Calculated properties

Ba3SrSi2O8 [P-3m1]
functional: r2SCAN shifted to the HSE06 gap
direct-transition absorption onset at α = 1 × 10⁴ cm⁻¹: 6.20 eV
calculated blueshift of the absorption onset from the bandgap: 0.03 eV
direct-transition absorption onset at α = 10 × 10⁴ cm⁻¹: 6.71 eV
direct absorption coefficient at 589 nm: 0.00 per μm
theoretical maximum power conversion efficiency of a 0.5 μm thick solar cell from direct absorption: 0.0 %